Simulation summary

Task: estimate the r2SCAN+rVV10 result for a film of Cu(100) [Fm-3m] on ErAs(100) [Fm-3m].
Answer: interface separation energy 1.96 J/m^2, shortest interfacial contact distance 2.52 Å and work function difference (Cu minus ErAs) 0.529 eV

Task: estimate the r2SCAN+rVV10 result for a film of CaHBr(001) [P4/nmm] on CuInS2(101) [I-42d], coincidence cell 2.
Answer: interface separation energy 0.166 J/m^2, shortest interfacial contact distance 3.38 Å and interfacial dipole shift -0.0791 eV